compound & symmetry & case & theory & nearest-neighbour distance d_NN of P (neighbour: Sn), charge 0 [Å] & phosphorus displacement from the lattice site in the 0 charge state [Å] \\
\hline
rutile SnO2 & P42/mnm & P on O's site & r2SCAN meta-GGA & 2.32 & 0.44 \\